Al8Cu6IrRu (Cmmm, #65), -0.5% strain applied along the [100] axis / PBE / a: 5.981 angstrom / b: 23.12 angstrom / c-axis lattice parameter: 3.112 angstrom / mass density: 6.872 g/cm3 / average nearest-neighbor distance: 2.579 angstrom / d_min(Cu–first shell): 2.572 angstrom
O4SeSn (Cmmm, #65) / PBE / electron effective mass m*: 0.44 mₑ
AlIn3N4 (Pm, #6), -2.25% uniaxial deformation along [010], cell otherwise fixed / PBE / E_strain: 5.734 meV atom⁻¹ / axial stress under uniaxial loading (tensile positive): -5.319 GPa
ErTaC2 (R-3m) / SevenNet-0 (machine-learned potential) / E_form: -0.63 eV per atom
Co3Mn4O8 (C2/m, #12) / PBE+U / calculated band gap on the k-point mesh, which may exceed the true gap (0 if below 0.1 eV): 1.13 eV
As7Ga3In4 (R3m, #160), ordering with R3m symmetry, 43% of pairs unlike / PET-OMAD-S+D3(BJ) (machine-learned potential) / E_form: -0.16 eV per atom
NiIn2SnO6 (P-6m2), +3.6% biaxial strain in the (0001) plane / LDA+U / calculated energy band gap: 0.00 eV
AlHfNi (P-62m, #189) / LAK / cell volume per atom: 15.9 Å³ per atom